DFT results

Hf(NH)Cl3* → Hf(HCl)NCl2* on Hf/N-terminated HfN(100) by optB88-vdW//rev-vdW-DF2 (remark: this method puts whole depositions too far uphill) → ΔE_rxn (species adsorbed separately) 3.16 eV
decomposition of adsorbed SiClN(C(CH3)(NCH3))(CH3) to adsorbed Me-amd and SiCl on Si-terminated IrSi(011) (lattice parameters b < a < c), Me-amd: N,N'-dimethylacetamidinate by optB88-vdW//rev-vdW-DF2 (remark: not checked against measurements) → ΔE_rxn (species adsorbed separately) 0.54 eV
reaction cyclo[C(CH2CH3)CH2CH2CHCH]* → EtCpH* + H* on Ru(10-11), EtCpH: 1-ethylcyclopentadiene by RPBE//rev-vdW-DF2 (remark: not checked against measurements) → ΔE_rxn (species adsorbed separately) -0.27 eV
TiN(111) covered by a complete O layer continuing the N sublattice, with H on one third of the O atoms, reaction OH* + aniline → NHPh* + H2O, 0.93 nm² cell by rev-vdW-DF2//r²SCAN+rVV10 (remark: not checked against measurements) → ΔEr for forming the adsorbed products from the non-interacting reactants 0.61 eV, reaction energy between isolated reactants and isolated products 1.25 eV, desorption energy E_des of the gas-phase product 0.64 eV
the reaction H2* → 2 H* on Rh(111) precovered with 7.0 Cl per nm², 1.01 nm² cell by RPBE//rev-vdW-DF2 (remark: not checked against measurements) → ΔE_rxn (species adsorbed separately) -0.20 eV
native oxide of molybdenum, modeled as amorphous MoO3 with 4.1 OH per nm², reaction OH* + H2 → H* + H2O, 1.46 nm² cell by optB88-vdW//r²SCAN+rVV10 (remark: not checked against measurements; one patch of a glass that a learned potential made) → ΔEr for forming the adsorbed products from the non-interacting reactants 1.09 eV
CH3NH2* → CH3NH* + H* on the Si-terminated Mo3Si(110) surface by RPBE//rev-vdW-DF2 (remark: not checked against measurements) → ΔE_rxn (species adsorbed separately) 0.28 eV
bare Mo(110), reaction SiMe(NMe2)3 → SiMe(NMe2)2* + NMe2* (SiMe(NMe2)3 = tris(dimethylamino)(methyl)silane), 1.12 nm² cell by optB88-vdW//r²SCAN+rVV10 (remark: not checked against measurements) → reaction energy to the adsorbed products relative to the separated reactants (annealed surface) -3.16 eV
splitting of surface-bound CHNH into surface-bound HCN and one hydrogen adatom on the nickel/silicon-terminated (010) face of NiSi (b the shortest axis, c the longest) by RPBE//rev-vdW-DF2 (remark: not checked against measurements) → ΔE_rxn (species adsorbed separately) 0.22 eV
amorphous Al2O3 with 7.2 OH per nm², reaction GaMe3 → GaMe2* + Me* (GaMe3 = trimethylgallium), 1.11 nm² cell by ωB97M-V//r²SCAN+rVV10 (remark: not checked against measurements; one patch of a glass that a learned potential made; other bonds change too; the slab has a lower form) → ΔEr for forming the adsorbed products from the non-interacting reactants -0.58 eV
Si(111) with one F on each top Si atom, etch step (*Si)3SiF + Cl(g) → (*Si)2SiClF + *Si• (Cl• breaking the Si-Si back bond), 1.15 nm² cell by r²SCAN+rVV10 (remark: not checked against measurements; without the halogen atom's spin-orbit coupling) → reaction energy from the separated reactants to the product -1.60 eV, minimum ΔE_rxn over the sites sampled (separated reactants → product) -1.71 eV
reaction ZrCl4* + Si* → ZrCl3* + SiCl* on Si-terminated ZrSi2(021) (axes c < a < b) by optB88-vdW//rev-vdW-DF2 (remark: this method puts whole depositions too far uphill) → ΔE_rxn (species adsorbed separately) -0.19 eV
amorphous SiO2 surface with an OH density of 4.1 nm⁻², reaction [CH3O3S]* + HfCl4 → Cl* + [CH3O3S]HfCl3 at a full inhibitor layer of methanesulfonic acid (bound by MeSO3H + OH* → CH3SO3* + H2O; 3.4 per nm²), less one molecule per cell,, 1.45 nm² cell by HSE06-D3(BJ)//r²SCAN+rVV10 (remark: not checked against measurements; one patch of a glass that a learned potential made; the slab has a lower form) → ΔEr for forming the adsorbed products from the non-interacting reactants -0.80 eV
detachment of a C atom from a C6* chain to give CCCCC* + C* on CoSi2(111) with Si termination, chain-C6: a chain of bare carbon atoms by r²SCAN+rVV10//rev-vdW-DF2 (remark: not checked against measurements; the surface itself rearranges) → ΔE_rxn (species adsorbed separately) 1.06 eV
reaction of adsorbed NH3 with adsorbed F to form adsorbed NH2 and adsorbed HF on the Al-terminated (100) facet of RuAl by RPBE//rev-vdW-DF2 (remark: not checked against measurements) → ΔE_rxn (species adsorbed separately) 1.53 eV
reaction cyclo[CH(SiI)CHCHCHCH]* → cyclo[CH(Si)CHCHCHCH]* + I* on Si-terminated TiSi(210) (axes b < c < a) by rev-vdW-DF2 (remark: not checked against measurements) → ΔE_rxn (species adsorbed separately) 0.20 eV
Ni–ligand bond scission in Ni(CH3N(CH3)CH2CHN(CH3)CH3)* forming Ni* and CH3N(CH3)CH2CHN(CH3)CH3* on NiSi2(111) with Si termination by RPBE//rev-vdW-DF2 (remark: this method puts whole depositions too far uphill) → ΔE_rxn (species adsorbed separately) 0.02 eV
the reaction WBr* → W* + Br* on W(110) by RPBE//rev-vdW-DF2 (remark: this method puts whole depositions too far uphill) → ΔE_rxn (species adsorbed separately) 0.14 eV
reaction Al(iPr-amd)Cl2* → AlCl2* + iPr-amd* on Al-terminated θ-CuAl2(001), iPr-amd: N,N'-diisopropylacetamidinate by RPBE//rev-vdW-DF2 (remark: this method puts whole depositions too far uphill) → ΔE_rxn (species adsorbed separately) -0.97 eV
hydroxylated ZrO2(-111) in the monoclinic phase, with 4.5 bridging OH/nm², reaction [C4H9S]* + MoCl5 → Cl* + [C4H9S]MoCl4 at a full inhibitor layer of butanethiol (bound by BuSH + OH* → C4H9S* + H2O; 3.0 per nm²), 1.33 nm² cell by r²SCAN+rVV10 (remark: not checked against measurements; in the adsorbed product the ligand only bridges to the surface) → ΔEr for forming the adsorbed products from the non-interacting reactants -2.15 eV
reaction Ti(N(CH3)2)2(C2H5)Cl* → Ti(N(CH3)2)2(C2H4)Cl* + H* on Al-terminated Al3Ti(110) by optB88-vdW//rev-vdW-DF2 (remark: this method puts whole depositions too far uphill) → ΔE_rxn (species adsorbed separately) 0.44 eV
amorphous HfO2 surface with an OH density of 6.7 nm⁻², reaction O-H* + Hf(OtBu)4 → O-Hf(OtBu)3* + tBuOH (Hf(OtBu)4 = tetrakis(tert-butoxo)hafnium) at a full inhibitor layer of bis(dimethylamino)dimethylsilane (bound by SiMe2(NMe2)2 + H* → SiC4H12N* + C2H7N; 1.7 per nm²), 1.19 nm² cell by HSE06-D3(BJ)//r²SCAN+rVV10 (remark: not checked against measurements; a surface atom is drawn up, over an unknown barrier; one patch of a glass that a learned potential made) → ΔEr for forming the adsorbed products from the non-interacting reactants 0.16 eV, reaction energy between isolated reactants and isolated products 0.49 eV
MoCl3(ads) → MoCl2(ads) + Cl(ads) on tetragonal MoSi2(110) (Mo/Si termination) by optB88-vdW//rev-vdW-DF2 (remark: this method puts whole depositions too far uphill) → ΔE_rxn (species adsorbed separately) -0.03 eV
amorphous WO3 with 4.1 OH per nm² (a model of tungsten's native oxide), reaction O-H* + Ru(tmm)(CO)3 → O-Ru(CO)3(tmm·H)* (Ru(tmm)(CO)3 = tricarbonyl(trimethylenemethane)ruthenium) at a full inhibitor layer of trimethoxy(propyl)silane (bound by Si(nPr)(OMe)3 + H* → SiC5H13O2* + CH4O; 2.0 per nm²), less one molecule per cell,, 1.46 nm² cell by HSE06-D3(BJ)//r²SCAN+rVV10 (remark: not checked against measurements; one patch of a glass that a learned potential made) → ΔEr for forming the adsorbed products from the non-interacting reactants -0.80 eV